Simulation summary

r²SCAN+rVV10 gives H2O adsorbed on hydroxylated α-Al2O3(0001), with 15.3 bridging OH per nm² (coverage 0.73 per nm², intact) (remark: not checked against measurements) an adsorption energy (negative if bound) of -0.70 eV.